{"compound": "CsCl-type NiAl bicrystal with Ru-for-Al substitution at its Σ5 (210)[001] symmetric tilt boundary", "system": "1.36 solute atoms/nm²", "method": "RPBE", "remark": "not checked against measurements", "segregation energy from the same sort of site in bulk NiAl (negative if bound) (most stable site) [eV]": -1.06}